Calculated properties

* clean Co(0001), surface Co atom (bonded to 9 Co, and to Cl and Ti of the adsorbate; 0.1 Å above the adsorbate-free surface's top heavy atom; one of 2 alike) beside the adsorbed product of the step TiCl3* → TiCl2* + Cl* (earlier: TiCl4 dissociates at its bond to Cl), adsorbed at an areal density of 1.19/nm²: RPBE ΔSCF on r2SCAN+rVV10 geometries (remark: its lab check passed, but had no case like this; the product may have lower forms; about the mean of a spin-split line) Co 2p3/2 BE shift from the substrate signal -0.14 eV